Calculated properties

formula & system & functional & remark & result \\
\hline
reaction Ru(chd)(CO)3* → Ru(chd)(CO)2* + CO* on Al-terminated RuAl(100) precovered with 1.2 chd per nm² & 1.61 nm² cell, chd: 1,3-cyclohexadiene & r²SCAN+rVV10//rev-vdW-DF2 & the same calculation in rev-vdW-DF2 missed its lab check on clean surfaces' barriers; the saddle has no imaginary mode on a rigid slab; any barrier to entering the layer is left out; DFT didn't follow the whole path & energy of the transition state relative to the gas-phase reactant -0.45 eV \\
bare Ir(111) & ordered monolayer of the phosphonic acid C11H23O3P (R-PO(OH)2 → RPO3H* + ½ H2, R = undec-10-enyl), 4.49 molecules per nm², 2 per cell & optB88-vdW on rev-vdW-DF2 geometries & not checked against measurements; noisy by about 0.05 eV & work function of the uncoated surface 5.77 eV \\